Computed values

r2SCAN meta-GGA gives Hf_Zn + H near the interface of amorphous HfO2 on amorphous InGaZn4O7 (depth in a-InGaZn4O7 = 2.1 Å, relative to interface 1) (remark: one site in one model; not checked against measurements) a binding energy versus interstitial H 5.8 Å into amorphous InGaZn4O7, positive if bound, p-type limit with EF at the a-InGaZn4O7 VBM of 0.57 eV and an Eb (positive if bound) vs. interstitial H 5.8 Å into amorphous InGaZn4O7, EF at the conduction band minimum of amorphous InGaZn4O7 of 0.57 eV.